DFT results

compound  symmetry  system  theory  remark  result
zirconium nitride  No. 225  Ru impurity, element-rich limits at μ_i = μ_i(pure element) or where a vacancy formation energy reaches zero, other compounds neglected  RPBE on r2SCAN geometries  the same calculation in r2SCAN missed its lab check; this route is in doubt  equilibrium activation energy of diffusion by Zr vacancies, from its most stable site (Zr-rich) 4.78 eV; equilibrium activation energy of diffusion by Zr vacancies, from its most stable site (N-rich) 2.32 eV
ZrB2  P6/mmm  dissolved Ni, rich limits set by the pure elements or spontaneous vacancies, ignoring other compounds  PBEsol on r2SCAN geometries  the same calculation in r2SCAN missed its lab check; may not be converged with the cell's size; this route is in doubt  equilibrium activation energy of diffusion by Zr vacancies, from its most stable site (Zr-rich) 14.33 eV; equilibrium activation energy of diffusion by Zr vacancies, from its most stable site (B-rich) 6.81 eV